DFT results

At the DFT-PBEsol level, Al6Fe5Mn (010) in Cmmm (18.2 Å thick film) shows an E_surf of 2.21 J/m2.
At the DFT-PBEsol level, Ir2PdSn4 (10-11) in R-3m (3.6 Å thick film) shows a vacuum work function of 4.30 eV.
At the DFT-PBEsol level, a (11-20)-oriented film of AlCoCu2 (about 8 Å thick, with indium in place of the outermost aluminum) shows a vacuum work function of 4.37 eV.
At the DFT (r2SCAN) level, a neutral Ti-on-Zr antisite (Ti_Zr) in N2TiZr in I41/amd (vs. pure elements, 32 atoms/cell) shows a ΔEf of 0.01 eV.
At the DFT-PBEsol level, Co5Fe3 in I4/mmm (remark: doubtful: the cell and its end members may not have kept one structure) shows an alloy formation energy referenced to the Fm-3m phases of iron and cobalt of 12.27 meV atom⁻¹.
At the DFT-PBEsol level, O2Pb (110) in I4/m (15.9 Å thick film) shows an E_surf of 0.42 J/m2.
At the vdW-DF-cx level, Al incorporated on the Zn sublattice (Al_Zn) (site 1 of 4) in SeTe5Zn6 in Pmm2 (1 out of 12) shows a computed largest gap near EF of 0.959 eV and a computed energy of the lowest unoccupied state relative to the highest occupied state of 0.000 eV.
At the hybrid DFT (HSE06) level, a neutral vacant Zn site (Va_Zn) (next to 6 Sc and 3 Zn) in ScZn2 in P-62m (in the scandium-rich limit, using a cell of 27 atoms) (remark: doubtful: it includes the strain energy of another functional's geometry) shows a ΔEf of 0.88 eV.
According to HSE12, Al11Hf5 in P4mm has an electronic density of states near the Fermi level (within about 0.4 eV) of 0.271 states/eV per atom.
According to DFT (r2SCAN), In2PSb (001) in P21/m (10.8 Å thick film) has a mean nearest-neighbour (NN) spacing of 2.790 Å, a film thickness t from the outermost nuclear positions of 8.225 Å and a shortest interatomic contact of 2.720 Å.
According to DFT (r2SCAN), AgIn (10-10) in P6/mmm (13.1 Å thick film) has an E_surf of 0.55 J/m2.
At the sX-LDA level, Al2B2GaN5 (010) in Imm2 (21.4 Å thick film) shows a computed band-gap energy of 2.82 eV.
At the MS-PBEl level, Ta incorporated on the Nb sublattice (Ta_Nb) (site 1 of 2) in Mo4Nb3Ti in Pmmm (1 out of 12) shows an electronic density of states near the Fermi level (within about 0.4 eV) of 0.954 states/eV per atom.
According to vdW-DF-C09, Hf4PtS10 in C2/m (remark: doubtful: it includes the strain energy of another functional's geometry) has an enthalpy of formation of -1.53 eV/atom.
According to DFT-PBEsol, a neutral vacant Sn site (Va_Sn) in Ba3MnO9Sn2 in P-3m1 (30-atom host supercell) (remark: doubtful: the moment doesn't fit the electron count, so bands are partly filled on this k-mesh) has a net μ_spin per cell of 4.62 μ_B and a maximum atom-resolved spin moment of 2.248 μ_B.
According to DFT-PBEsol, PdAu2Sn4 in C2/m has a computed band-gap energy of 0.00 eV.
According to PET-MAD-S 1.6 (machine-learned potential), Se3YZr in P21/m has a lowest q = 0 optical phonon frequency ν_opt (minus sign if imaginary) of 69.93 cm-1.
According to hybrid DFT (HSE06), the (010) surface of AgInSe2 in Pna21 (4.3 Å film) has a conduction band minimum below the vacuum level of 3.66 eV.
According to DFT (r2SCAN), HfIrMn3Ti3 in Pmmm (remark: doubtful) has a ν (Hill average) of 0.286, a longitudinal acoustic velocity (polycrystalline average) of 5.118 km/s, a vt (polycrystal) of 2.804 km/s and a θD from elastic constants of 383.4 K.
At the hybrid DFT (HSE06) level, IrNb2Pd (110) in P4/mmm (4.0 Å thick film) shows a computed band-gap energy of 0.00 eV.
At the hybrid DFT (HSE06) level, TaNb2Mo9 in Immm shows an electronic density of states near the Fermi level (within about 0.4 eV) of 0.417 states/eV per atom and an enthalpy of mixing ΔH_mix from the Fm-3m end members NbMo3 and TaMo3 of -0.112 meV atom⁻¹.
According to hybrid DFT (HSE06), I substituting for Se in Sc5CSe4 in I4/m (1 in 12) has an electronic density of states near the Fermi level (within about 0.4 eV) of 0.393 states/eV per atom.
At the PET-MAD-S 1.6 (machine-learned potential) level, Mo4Ta2TiW2 in C2/m (remark: without LO-TO splitting) shows a maximum zone-center phonon frequency (no LO-TO splitting) of 253 cm-1.
At the DFT-PBEsol level, A15 V3Pd in Pm-3n shows a K0 of 216 GPa.
According to optPBE-vdW, Ba3In2O4S2 (101) in I4/mmm (12.7 Å thick film) has a conduction band minimum below the vacuum level of 4.38 eV.
According to MS1, Ag incorporated on the In sublattice (Ag_In) in InLa3Ru in R3c (1 out of 6) has an electronic density of states near the Fermi level (within about 0.4 eV) of 0.805 states/eV per atom.
According to DFT (r2SCAN), Zn incorporated on the In sublattice (Zn_In) in Cu4InTi3 in P4/mmm (1 out of 4) has an electronic density of states near the Fermi level (within about 0.4 eV) of 0.652 states/eV per atom, a DOS spin polarization near EF of 12.77 %, a net μ_spin per cell of 9.549 μ_B and a maximum atom-resolved spin moment of 0.973 μ_B.
According to DFT (r2SCAN), a neutral As-on-P antisite (site 2 of 4) in Ga7P4As3 in Cm (42-atom cell, from the pure elements) has a ΔEf of 0.12 eV.
At the DFT-PBEsol level, a neutral vacant Mg site (Va_Mg) (next to 4 Ca and 8 Mg) in CaLa2Mg5 in C2/m (vs. pure elements, 32 atoms/cell) shows a ΔEf of 1.41 eV.
According to MACE-MPA-0 (machine-learned potential), Cd2OS (010) in Cm (9.7 Å thick film) has an E_surf of 0.39 J/m2.
According to hybrid DFT (HSE06), F incorporated on the O sublattice (F_O) (4-fold site) in Ba2O5Sc2 in Cm (1 out of 20) has a net μ_spin per cell of 1 μ_B and a maximum atom-resolved spin moment of 0.059 μ_B.
According to hybrid DFT (HSE06), AgCuIn2Te4 (100) in I-42m (15.8 Å thick film) has a conduction band minimum below the vacuum level of 4.86 eV.